## the reaction CH3NC(CH2)N* → CH2CN* + CH3N* on Al-terminated NiAl(100)
optB88-vdW//rev-vdW-DF2 results
remark: the same calculation in rev-vdW-DF2 missed its lab check
intrinsic activation energy of the surface step, from the adsorbed reactant: 1.15 eV

## dissociation step *Al(CH₃)Cl → *AlCl + *CH₃ on the (110) facet of RuAl terminated by both Al and Ru
optB88-vdW//rev-vdW-DF2 results
remark: the same calculation in rev-vdW-DF2 missed its lab check
intrinsic activation energy of the surface step, from the adsorbed reactant: 0.19 eV

## the reaction Ni(dmap)2* → Ni(CH3N(CH3)CHCH(CH3)O)(dmap)* + H* on Ni/Si-terminated NiSi(111) precovered with 3.9 CH3 per nm², 1.54 nm² cell, dmap: 1-dimethylamino-2-propoxide
RPBE//rev-vdW-DF2 results
remark: a bond is so stretched that an adsorbate may be little more than its pieces; the layer rearranges into a higher form than its reference, and a lower one may exist
intrinsic activation energy of the surface step, from the adsorbed reactant: 2.27 eV

## Al(CH₃)₂Cl* → Al(CH₃)₂* + Cl* on Al/Rh-terminated RhAl(110) with 3.0 preadsorbed CH₂CHCH₂ per nm², slab cell with a surface area of 1.01 nm²
RPBE//rev-vdW-DF2 results
intrinsic activation energy of the surface step, from the adsorbed reactant: 0.80 eV
ETS relative to the gas-phase reactant: 0.85 eV
ETS(covered) − ETS(clean), both relative to the gas phase: 1.27 eV

## elementary step SiCl₄* → SiCl₃* + Cl* on δ-phase Ni₂Si(100) in the b < a < c axis setting (Ni termination) with Si pre-adsorbed at 13.4 per nm², slab cell with a surface area of 1.05 nm²
rev-vdW-DF2 results
remark: this method missed its lab check on clean surfaces' barriers; the saddle is mainly another motion than the bond's breaking
intrinsic activation energy of the surface step, from the adsorbed reactant: 0.50 eV
ETS relative to the gas-phase reactant: 0.06 eV

## Al(Me-amd)(CH₃)(ads) → Al(CH₃)(ads) + Me-amd(ads) on Al-terminated Ni₂Al₃(10-11), Me-amd: N,N'-dimethylacetamidinate
RPBE//rev-vdW-DF2 results
intrinsic activation energy of the surface step, from the adsorbed reactant: 0.57 eV

## reaction PtCl2(CO)2* → PtCl2(CO)* + CO* on Si-terminated PtSi(011) (axes b < a < c) precovered with 5.7 I per nm², slab cell with a surface area of 1.58 nm²
optB88-vdW//rev-vdW-DF2 results
remark: the same calculation in rev-vdW-DF2 missed its lab check on clean surfaces' barriers; the surface itself rearranges; it may split as it lands; the layer rearranges into a higher form than its reference, and a lower one may exist; getting through the layer probably has a higher barrier; only an estimate, as no saddle converged
intrinsic activation energy of the surface step, from the adsorbed reactant: 1.35 eV

## H loss from N(CH₃)₂* to give CH₃NCH₂* and H* on the Al-terminated (110) facet of Al₃Ta already carrying 8.6 O adatoms per nm², slab cell with a surface area of 1.4 nm²
r²SCAN+rVV10//rev-vdW-DF2 results
remark: the same calculation in rev-vdW-DF2 missed its lab check on clean surfaces' barriers; the surface itself rearranges; the layer rearranges into a lower form than its reference; the layer has a lower arrangement that the search missed; counts from the reactant's rearranged layer; the search may have missed a lower arrangement of the layer
intrinsic activation energy of the surface step, from the adsorbed reactant: 1.75 eV

## surface reaction (CH₃)₂NNH₂(ads) → CH₃N(CH₂)NH₂(ads) + H(ads) on Rh(111) precovered with 1.9 ethylcyclopentadienyl groups per nm², slab cell with a surface area of 1.57 nm²
optB88-vdW//rev-vdW-DF2 results
remark: the same calculation in rev-vdW-DF2 missed its lab check on clean surfaces' barriers
intrinsic activation energy of the surface step, from the adsorbed reactant: 0.82 eV

## reaction Cu(P(CH3)3)(acac)* → Cu(acac)* + P(CH3)3* on Al-terminated θ-CuAl2(001) precovered with 16.4 H per nm², 1.83 nm² cell, acac: acetylacetonate
optB88-vdW//rev-vdW-DF2 results
remark: the same calculation in rev-vdW-DF2 missed its lab check on clean surfaces' barriers; the surface itself rearranges; a bond is so stretched that an adsorbate may be little more than its pieces; the layer rearranges into a higher form than its reference, and a lower one may exist; an adsorbed state may be short-lived; it may split as it lands; the saddle has no imaginary mode on a rigid slab; may include a further rebuilding of the surface
intrinsic activation energy of the surface step, from the adsorbed reactant: 0.81 eV

## decomposition of adsorbed CHCCH to adsorbed CHC and adsorbed CH on the Ir(100) surface
RPBE//rev-vdW-DF2 results
intrinsic activation energy of the surface step, from the adsorbed reactant: 1.00 eV

## the reaction Hf(cyclo[CCHCHCHCH])(CH3)2(Cp)* → Hf(CH3)2(Cp)* + cyclo[CCHCHCHCH]* on Hf/N-terminated HfN(100)
optB88-vdW//rev-vdW-DF2 results
remark: the same calculation in rev-vdW-DF2 missed its lab check; a much lower path may exist
intrinsic activation energy of the surface step, from the adsorbed reactant: 2.37 eV